Simulation summary

formula  symmetry  functional  formation energy [eV/atom]
monoclinic C13H18N2O  P21  r2SCAN+rVV10  -0.14
monoclinic V2Te3  P21/m  r²SCAN  -0.55
monoclinic V2Mo3Al  C2/m  r²SCAN  -0.14
cubic WMn4Al  F-43m  r²SCAN  0.06
monoclinic CrTi2Se4  C2/m  r²SCAN  -1.19
orthorhombic LiPd2AgH2  Cmmm  r²SCAN  -0.24
monoclinic AgPdMoO5  C2/c  r²SCAN  -1.16
monoclinic Mg3Fe3(AsO4)4  P21/c  r2SCAN+U  -1.90
MgHfRh2Ga2  P-3m1  r²SCAN  -0.65
orthorhombic Ca7GeN6  Pbcn  r²SCAN  -0.98
ZrTi2AgC  P4/mmm  r²SCAN  -0.41
rhombohedral Ba2SrOs3O12  R-3m  r²SCAN  -1.88
monoclinic Ca2PdP  P21/m  r²SCAN  -0.98
tetragonal Ti8MnPd3  P4/mmm  r²SCAN  -0.34
Sc3ZrSn  P21/m  r²SCAN  -0.36
tetragonal SrAg2Si2  P4/nmm  r²SCAN  -0.17
monoclinic Ga2Te2ICl  Cm  r2SCAN+rVV10  -0.63
tetragonal MgAg6In2  P42/mnm  r²SCAN  -0.08
orthorhombic Ag6SnSb  Pmm2  r²SCAN  0.03
tetragonal CsNaAu  I4/mmm  r²SCAN  -0.25
cubic MnIrPd6  Fm-3m  r²SCAN  -0.14
orthorhombic Y2AgIn3  Pmm2  r²SCAN  -0.54
Re4O9Cl8  P-1  r2SCAN+rVV10  -1.32
monoclinic C4H4ClNOS  P21/c  r2SCAN+rVV10  -0.17